First-principles data

Formula	Case	Method	Remark	Result
amorphous Ga-Zn oxide (Ga:Zn = 1:2)	Ga atom (neighbours O at 1.88, 1.91, 1.91, 1.98 and 2.01 Å; nearest metal Zn at 2.83 Å; 4.62 Å from the defect) at an O vacancy (charge +1; the missing O was bonded to 3 Ga and 1 Zn; nearest metals Ga at 1.7 Å, Ga at 1.9 Å, Ga at 2.3 Å, Zn at 2.4 Å and Ga at 3.1 Å)	LAK on r2SCAN geometries	not checked against measurements; a learned potential made the glass; the isotropic part lacks core polarization; this form is never the stable one in HSE06	Fermi contact term of the ⁶⁹Ga nucleus 39.3 MHz; smallest-magnitude principal value of the ⁶⁹Ga hyperfine tensor 35.8 MHz; intermediate-magnitude principal component of the gallium-69 hyperfine interaction 36.7 MHz; largest-magnitude ⁶⁹Ga A-tensor principal component 45.4 MHz
a-InGaZnO (In:Ga:Zn = 2:1:2)	metal with the most spin at an O vacancy holding one H (charge 0; with one electron trapped on metals)	LAK on r2SCAN geometries	not checked against measurements; a learned potential made the glass; the isotropic part lacks core polarization; such forms are almost never the stable ones; most sites may ionize in a larger cell	mean signed A_iso of ⁶⁹Ga over 4 sites where that is Ga 2819 MHz; min. A_iso(⁶⁹Ga) of 4 sites where that is Ga 1506 MHz; isotropic ⁶⁹Ga hyperfine coupling, highest of 4 sites where that is Ga 3882 MHz; site-to-site 1σ variation in the isotropic hyperfine coupling of ⁶⁹Ga over the 4 sites where that is Ga 1012 MHz
amorphous Ga-Zn oxide (Ga:Zn = 2:1)	Ga atom (neighbours O at 1.84, 1.85, 1.86, 1.99 and 2.16 Å; nearest metal Zn at 2.98 Å; 4.64 Å from the defect) at an O vacancy (charge +1; the missing O was bonded to 3 Ga; nearest metals Ga at 1.6 Å, Ga at 2.1 Å, Ga at 2.2 Å, Ga at 3.1 Å and Zn at 3.3 Å)	HSE06 on r2SCAN geometries	not checked against measurements; a learned potential made the glass; this method's Ga and In couplings were 30 to 70% too small in two measured radicals; the isotropic part lacks core polarization; this form is never the stable one in HSE06	Fermi contact term of the ⁶⁹Ga nucleus 32.2 MHz; smallest-magnitude principal value of the ⁶⁹Ga hyperfine tensor 29.9 MHz; intermediate-magnitude principal component of the gallium-69 hyperfine interaction 30.3 MHz; largest-magnitude ⁶⁹Ga A-tensor principal component 36.4 MHz
InGaZnO4 (amorphous, low density, 5.24 g/cm³)	Ga atom (neighbours O at 1.80 and 1.83 Å; H at 1.90 Å; nearest metal Zn at 2.83 Å; 1.9 Å from the defect) with the most spin in its sphere at an O vacancy holding one H (charge 0; as H on metal; the missing O was bonded to 2 Ga and 1 Zn; nearest metals Ga at 2.1 Å, Ga at 2.5 Å, Zn at 2.7 Å, Ga at 3.4 Å and In at 3.4 Å)	HSE06 on r2SCAN geometries	not checked against measurements; a learned potential made the glass; this method's Ga and In couplings were 30 to 70% too small in two measured radicals; the isotropic part lacks core polarization; this form is never the stable one in HSE06	Fermi contact term of the ⁶⁹Ga nucleus 3485 MHz; smallest-magnitude principal value of the ⁶⁹Ga hyperfine tensor 3406 MHz; intermediate-magnitude principal component of the gallium-69 hyperfine interaction 3408 MHz; largest-magnitude ⁶⁹Ga A-tensor principal component 3643 MHz
amorphous Ga2O3	Ga atom (neighbours O at 1.88, 1.91 and 1.91 Å; nearest metal Ga at 3.00 Å; 3.88 Å from the defect) with the most spin in its sphere at an O vacancy holding one H (charge 0; as H on metal; the missing O was bonded to 3 Ga; nearest metals Ga at 1.9 Å, Ga at 2.1 Å, Ga at 2.1 Å, Ga at 3.1 Å and Ga at 3.6 Å)	r²SCAN	not checked against measurements; a learned potential made the glass; this method's Ga and In couplings were 30 to 70% too small in two measured radicals; the isotropic part lacks core polarization; this form is never the stable one in HSE06	Fermi contact term of the ⁶⁹Ga nucleus 4237 MHz; smallest-magnitude principal value of the ⁶⁹Ga hyperfine tensor 4177 MHz; intermediate-magnitude principal component of the gallium-69 hyperfine interaction 4181 MHz; largest-magnitude ⁶⁹Ga A-tensor principal component 4353 MHz
amorphous GaZnO_x (Ga/Zn = 1/1)	metal with the most spin at an O vacancy holding one H (charge 0; with one electron trapped on metals)	r²SCAN	not checked against measurements; a learned potential made the glass; this method's Ga and In couplings were 30 to 70% too small in two measured radicals; the isotropic part lacks core polarization; such forms are almost never the stable ones; some sites may ionize in a larger cell	mean signed A_iso of ⁶⁹Ga over 24 sites where that is Ga 2290 MHz; min. A_iso(⁶⁹Ga) of 24 sites where that is Ga 636 MHz; isotropic ⁶⁹Ga hyperfine coupling, highest of 24 sites where that is Ga 4256 MHz; site-to-site 1σ variation in the isotropic hyperfine coupling of ⁶⁹Ga over the 24 sites where that is Ga 934 MHz
amorphous GaZnO_x (Ga/Zn = 5/1)	Ga atom (neighbours O at 1.85, 1.88 and 1.90 Å; nearest metal Ga at 3.07 Å; 5.88 Å from the defect) with the most spin in its sphere at an O vacancy (charge +1; the missing O was bonded to 4 Ga; nearest metals Ga at 1.8 Å, Ga at 2.0 Å, Ga at 2.2 Å, Ga at 2.4 Å and Ga at 3.0 Å)	HSE06 on r2SCAN geometries	not checked against measurements; a learned potential made the glass; this method's Ga and In couplings were 30 to 70% too small in two measured radicals; the isotropic part lacks core polarization; this form is never the stable one in HSE06	Fermi contact term of the ⁶⁹Ga nucleus 3282 MHz; smallest-magnitude principal value of the ⁶⁹Ga hyperfine tensor 3207 MHz; intermediate-magnitude principal component of the gallium-69 hyperfine interaction 3209 MHz; largest-magnitude ⁶⁹Ga A-tensor principal component 3430 MHz
amorphous In-Ga-Zn oxide (In:Ga:Zn = 1:4:1)	Ga atom (neighbours O at 1.90, 1.92, 1.97 and 2.07 Å; nearest metal In at 3.11 Å; 1.79 Å from the defect) with the most spin in its sphere at an O vacancy (charge +1; the missing O was bonded to 3 Ga; nearest metals Ga at 1.8 Å, Ga at 2.1 Å, Ga at 3.0 Å, Zn at 3.1 Å and Ga at 3.5 Å)	LAK on r2SCAN geometries	not checked against measurements; a learned potential made the glass; the isotropic part lacks core polarization; this form is never the stable one in HSE06	Fermi contact term of the ⁶⁹Ga nucleus 2512 MHz; smallest-magnitude principal value of the ⁶⁹Ga hyperfine tensor 2442 MHz; intermediate-magnitude principal component of the gallium-69 hyperfine interaction 2443 MHz; largest-magnitude ⁶⁹Ga A-tensor principal component 2650 MHz
amorphous In-Ga oxide (In:Ga = 1:5)	Ga atom (neighbours O at 1.90, 1.90, 1.91, 1.99 and 2.09 Å; nearest metal Ga at 2.92 Å; 4.23 Å from the defect) at an O vacancy holding one H (charge 0; as H on metal; the missing O was bonded to 4 Ga; nearest metals Ga at 1.9 Å, Ga at 2.1 Å, Ga at 2.5 Å, Ga at 2.5 Å and Ga at 2.6 Å)	HSE06 on r2SCAN geometries	not checked against measurements; a learned potential made the glass; it may ionize in a larger cell; this method's Ga and In couplings were 30 to 70% too small in two measured radicals; the isotropic part lacks core polarization; this form is never the stable one in HSE06	Fermi contact term of the ⁶⁹Ga nucleus 187 MHz; smallest-magnitude principal value of the ⁶⁹Ga hyperfine tensor 183 MHz; intermediate-magnitude principal component of the gallium-69 hyperfine interaction 183 MHz; largest-magnitude ⁶⁹Ga A-tensor principal component 196 MHz
a-InGaZnO (In:Ga:Zn = 1:2:1)	metal with the most spin at an O vacancy (charge +1)	LAK on r2SCAN geometries	not checked against measurements; a learned potential made the glass; the isotropic part lacks core polarization; such forms are almost never the stable ones; some sites aren't minima in HSE06	mean signed A_iso of ⁶⁹Ga over 25 sites where that is Ga 2144 MHz; min. A_iso(⁶⁹Ga) of 25 sites where that is Ga 739 MHz; isotropic ⁶⁹Ga hyperfine coupling, highest of 25 sites where that is Ga 3916 MHz; site-to-site 1σ variation in the isotropic hyperfine coupling of ⁶⁹Ga over the 25 sites where that is Ga 998 MHz